Simulation summary

compound	symmetry	theory	result
Sm(NH2SO3)3·2H2O	P-1, #2	r²SCAN+rVV10	m_h* (∥ b) 9.0 m_0; m_h at 22° to [100] 35 m_0; hole effective mass at 22 degrees from the direction perpendicular to the ab plane 47 m_0
Ra2OBrF	P3m1, #156	r²SCAN+rVV10	effective mass of holes in the a–b plane 6.7 m_0; m*_h,∥c 11 m_0
TlAg2GaS4	I-4, #82	r2SCAN	effective mass of holes in the a–b plane 1.2 m_0; m*_h,∥c 0.88 m_0
Ba20Ga5Ir7O44	Pm, #6	r2SCAN	m_h* (∥ b) 2.3 m_0; hole effective mass along a 25 m_0
KAlF4	P4/mbm, #127	r2SCAN	effective mass of holes in the a–b plane 11 m_0; m*_h,∥c 4.4 m_0
Rb3K2CuSb2	R-3m, #166	r²SCAN+rVV10	effective mass of holes in the a–b plane 3.1 m_0; m*_h,∥c 1.4 m_0
MgAl2SnO6	R3	r2SCAN	effective mass of holes in the a–b plane 2.8 m_0; m*_h,∥c 3.5 m_0
Li2Pu2Br7	P-1, #2	r²SCAN+rVV10	hole effective mass at 10° from [110] 18 m_0